* GaIn₂O₆Y (R3, rhombohedral): PET-MAD-S 1.6 (machine-learned potential) bulk modulus B0 167 GPa
* Mg₆O₇Zn (R-3m, rhombohedral), +1.6% axial strain along [0001] at fixed cross-section: PET-OMAD-S+D3(BJ) (machine-learned potential) E(ε) − E(0) 2.629 meV per atom, uniaxial stress (tension positive) 5.742 GPa
* Al₄Cu₂NiPt (Pmmm, orthorhombic), ε_biax = +2% in the (001) plane: DFT-PBEsol volume 13.1 Å³ per atom
* Ni4PtSi3 (R3): DFT-PBEsol density of states N(E) averaged over approximately EF ± 0.2 eV 0.489 states/eV per atom
* N₄Si₂Zr (R3m, rhombohedral): DFT-PBEsol (remark: doubtful) cell length c 15.34 Å, shortest N–neighbor distance in the first coordination shell 1.701 Å
* BiInSb2Se6 (R3m), at 2 GPa: PBE+D3(BJ) volume 25.3 Å³ per atom
* hexagonal tantalum diboride, [11-20]–[1-100] shear strain: +3.38%: DFT-r2SCAN (remark: without LO-TO splitting) highest phonon wavenumber at q = 0 (without LO–TO splitting) 847 cm⁻¹
* Ag₄AlGaLa₂ (R-3m, rhombohedral): PET-MAD-S 1.6 (machine-learned potential) volume 21.9 Å³ per atom
* chalcopyrite lithium indium telluride (I-42d, tetragonal): DFT-PBE mh* (harmonic average over directions) 0.360 m0
* gallium(III) nitride (GaN), +1.5% (0001) biaxial strain, out-of-plane dimension fixed: PET-OMat-S (machine-learned potential) E(ε) − E(0) 7.131 meV per atom, mean in-plane normal stress in the tension-positive convention 6.232 GPa
* MnO₈SnTa₂ (C2/m, monoclinic), spin-unpolarized: DFT-PBEsol lattice parameter a 8.764 Å, b-axis lattice constant 5.720 Å, cell length c 6.371 Å, density ρ 6.900 g cm⁻³, mean NN distance 1.883 Å [expt.: MnO8SnTa2 (wodginite, C2/c): density 7.69 g/cm³ (single crystal, natural mineral)]
* MoS₄Zr (P2/m, monoclinic), P = 4 GPa: rev-vdW-DF2 volume 18.0 Å³ per atom
* SnSiO4 (Cc): MACE-MPA-0 (machine-learned potential) (remark: doubtful: it relaxed to a cell whose proportions differ from the given one's by over 8%) volume 18.5 Å³ per atom
* MoSeTe (R3m, rhombohedral): PBE+D3(BJ) formation energy -0.46 eV per atom
* YScTa2O8 (P2): rSCAN calculated direct gap Eg,dir 4.704 eV
* Ga₂NbSb₂Sc (Amm2, orthorhombic), ε_biax = +2.4% in the (001) plane: DFT-PBEsol density of states N(E) averaged over approximately EF ± 0.2 eV 0.393 states/eV per atom, E(ε) − E(0) 12.56 meV per atom, mean in-plane normal stress in the tension-positive convention 4.305 GPa
* MoReS₂Se₂ (Cm, monoclinic), -0.8% [010] uniaxial strain: PBE+D3(BJ) density of states N(E) averaged over approximately EF ± 0.4 eV 0.390 states/eV per atom, E(ε) − E(0) 0.499 meV per atom, uniaxial stress (tension positive) -1.216 GPa
* NaMnO2 (P-1), +1% uniaxial strain along [001], other dimensions held: HSE03 (remark: doubtful: it includes the strain energy of another functional's geometry) E(ε) − E(0) 2.298 meV per atom
* HfO₈Si₂Sn (Imm2, orthorhombic): mBJ mh* (harmonic average over directions) 1.868 m0
* AlB₃N₄ (P-6m2, hexagonal): DFT-HSE06 calculated direct gap Eg,dir 4.853 eV
* GeSi₃Sn₂ (I-4m2, tetragonal), P = 3 GPa: DFT-PBE volume 24.8 Å³ per atom
* Ga2HgSn (Cm): DFT-PBEsol average distance from the Ga site to its 12 nearest neighbors 3.177 Å
* Au₂Y (I4/mmm, tetragonal), in the ScAu₂ lattice: DFT-PBE density of states N(E) averaged over approximately EF ± 0.2 eV 0.341 states/eV per atom, average vF 6.662 10⁵ m/s
* Ge₂Pd₃RuSi₂ (Pm, monoclinic): DFT-PBE density of states N(E) averaged over approximately EF ± 0.2 eV 0.323 states/eV per atom